According to rev-vdW-DF2, acetylacetonate loss Rh(acac)(CO)2* → Rh(CO)2* + acac* over Rh(111) carrying a preadsorbed Al layer of 11.4 per nm² (1.57 nm² cell, acac: acetylacetonate) (remark: this method missed its lab check on clean surfaces' barriers; the surface itself rearranges; a bond is so stretched that an adsorbate may be little more than its pieces; it may split as it lands; the layer has a lower arrangement that the search missed; the barrier may be far too high, as the path may not begin at the reactant's lowest pose; the layer rearranges into a higher form than its reference, and a lower one may exist; the search may have missed a lower arrangement of the layer) has a forward activation barrier from the adsorbed reactant of 0.47 eV. At the RPBE//rev-vdW-DF2 level, the dissociation of adsorbed CH3C(C)NH2 into adsorbed CH2C(C)NH2 and H on the Co/Si-terminated CoSi2(110) surface (remark: the barrier may be too low, as DFT didn't follow the whole path) shows a forward activation barrier from the adsorbed reactant of 1.40 eV. At the optB88-vdW//rev-vdW-DF2 level, the reaction CH3O* → CH3* + O* on Al-terminated Ni2Al3(10-11) (remark: the same calculation in rev-vdW-DF2 missed its lab check) shows a forward activation barrier from the adsorbed reactant of 1.56 eV. At the RPBE//rev-vdW-DF2 level, the reaction Ru(hfac)2(CO)2* → Ru(CF3C(O)CC(CF3)O)(hfac)(CO)2* + H* on Ru(0001) precovered with 0.6 hfac per nm² (1.59 nm² cell, hfac: hexafluoroacetylacetonate) (remark: an adsorbed state may be short-lived; the reactant is unbound in this method, so this means little) shows a forward activation barrier from the adsorbed reactant of 1.06 eV.